DFT results

Hf4SiN3 in P63/mmc, neutral Si antisite on the N site (SiN) (site 1 of 2), 64-atom cell, from the pure elements | PET-MAD-S 1.6 (machine-learned potential) | ΔEf: 5.08 eV
ZrCuGe in I4/mmm | hybrid DFT (HSE06) | electronic density of states near the Fermi level (within about 0.4 eV): 0.253 states/eV per atom | isotropic shear modulus μ (Hill approximation): 87.69 GPa | Hill Young's modulus EH: 216.3 GPa | stiffness matrix element C11: 235.6 GPa | stiffness matrix element C12: 110.1 GPa | stiffness matrix element C13: 65.25 GPa